{"formula": "SiH4 at Si-terminated MoSi2(112) (tetragonal polymorph) precovered by 9.7 CO per nm²", "case": "1.24 nm² surface supercell", "xc": "rev-vdW-DF2", "remark": "the surface itself rearranges; an adsorbed state may be short-lived; the layer has a lower arrangement that the search missed; may include a further rebuilding of the surface", "net charge of the adsorbed species by Bader analysis [e]": 0.05, "adsorption-induced work function change [eV]": -0.18, "highest harmonic wavenumber of the adsorbate [cm^-1]": 2213}
{"formula": "reaction CH3F* → CH3* + F* on Si-terminated ZrSi2(021) (axes c < a < b)", "xc": "harmonic transition-state theory on RPBE//rev-vdW-DF2", "remark": "a structure isn't fully relaxed; the reactant is unbound in this method, so this means little", "log10 of the rate constant of the forward reaction in s⁻¹ at 200 °C": 5.5, "log10 of the rate constant of the forward reaction in s⁻¹ at 300 °C": 6.9, "log10 of the rate constant of the forward reaction in s⁻¹ at 400 °C": 8.0}
{"formula": "amorphous InGaZnO_x (In/Ga/Zn molar ratio 2/3/1)", "case": "Ga atom (neighbours O at 1.84, 1.86 and 1.93 Å; H at 1.58 Å; nearest metal In at 2.90 Å; 1.58 Å from the defect) at an O vacancy with one H 6.0 Å away (charge -1; as H on metal; the missing O was bonded to 1 In and 2 Ga; the metals nearest to the vacant site are In at 2.0 Å, Zn at 2.3 Å, Ga at 2.5 Å, Ga at 3.0 Å and In at 3.1 Å)", "xc": "LAK on r2SCAN geometries", "remark": "such values missed their lab check; a learned potential made the glass; it may ionize in a larger cell; metals trap two of the electrons, and in HSE06 such forms are almost never as stable as charge +1; the sign means little, as η is near 1", "C_Q (e²qQ/h) of ⁷¹Ga [MHz]": -20.8, "EFG tensor asymmetry": 0.91}
{"formula": "prereaction complex for gas-phase formation of Hf(NH2)2Cl2 and HCl from Hf(NH2)Cl3 and NH3 by protonolysis", "case": "singlet state", "xc": "ωB97M-V//ωB97X-D3(BJ)", "remark": "not checked against measurements", "relative enthalpy at 298 K (vs. separated reactants) [kJ mol⁻¹]": -93.3}
{"formula": "HF/H3PO4 attack on the Si–O bond of Si(NH2)3–OSiH3 (SiON cluster model) in water", "case": "associative reaction path, 1 M etchant as a preformed complex, 3 added explicit waters", "xc": "ωB97M-V/C-PCM//B3LYP-D4", "remark": "this method missed its lab check; the change with temperature is unreliable; probably overstates the barrier, as another protonated group would leave first; a deeper minimum may come first, from which it would be higher", "log10 of the reaction rate per bond in 1/s from the Eyring equation at 80 °C with the preassociated etchant complex at 1 M": -2.4, "log10 of the reaction rate per bond in 1/s from the Eyring equation at 160 °C with the preassociated etchant complex at 1 M": 0.4}
{"formula": "amorphous Ga-Zn oxide (Ga:Zn = 1:5)", "case": "Ga atom (neighbours O at 1.84, 1.85 and 1.86 Å; H at 1.62 Å; nearest metal Zn at 3.02 Å; 1.62 Å from the defect) at an O vacancy holding two H (charge +2; as one H on metal and a hydroxyl; the missing O was bonded to 2 Ga and 1 Zn; nearest metals Ga at 1.7 Å, Zn at 2.0 Å, Ga at 2.9 Å, Zn at 3.0 Å and Ga at 3.3 Å)", "xc": "DFT (r2SCAN)", "remark": "not checked against measurements; a learned potential made the glass; without the cell's charged background, about 0.2 eV higher per unit of positive charge; with the core hole its sign may differ", "Ga 1s binding energy shift in the initial-state approximation, relative to the Ga mean in the pristine film [eV]": 0.60, "Ga 1s BE shift (initial state only, same atom, defective minus pristine) [eV]": 0.43}
{"formula": "ZrSSe (Se/Zr/S, bottom to top) atop monolayer PtSe2, AbC CaB stacking", "case": "stacking written from the bottom layer up, anion sites capitalized, lattice mismatch fully accommodated by strain", "xc": "rev-vdW-DF2", "remark": "not checked against measurements; sensitive to the choice of valence shells", "relative energy with respect to AbC AbC stacking [meV per unit cell]": 105.78, "spacing of the atomic planes bounding the van der Waals gap [angstrom]": 3.638}
{"formula": "a-Ga-Zn-O (cation ratio Ga:Zn = 5:1)", "case": "O atom (neighbours Ga at 1.88 Å (which has 5 O), Ga at 1.89 Å (3 O), Zn at 2.01 Å (4 O); 2.89 Å from the defect) at an O vacancy (charge +1; the missing O was bonded to 3 Ga; nearest metals Ga at 1.9 Å, Ga at 2.1 Å, Ga at 2.9 Å, Ga at 3.0 Å and Zn at 3.5 Å)", "xc": "DFT (r2SCAN)", "remark": "a learned potential made the glass; this form is never the stable one in HSE06", "s contribution to the local spin moment in the PAW sphere [electrons]": 0.005, "p-projected spin density integrated over the atomic PAW sphere [electrons]": 0.055}